Computed values

At the MS2 level, LaAu2Si2 (I4/mmm) (-0.5% biaxial strain in the (001) plane) shows a D(E) averaged from about 0.2 eV below to about 0.2 eV above E_F of 0.260 states/eV per atom. According to DFT-PBEsol, hexagonal Co2Si (P63/mmc, No. 194) (P = 6 GPa) has a D(E) averaged from about 0.2 eV below to about 0.2 eV above E_F of 0.858 states/eV per atom.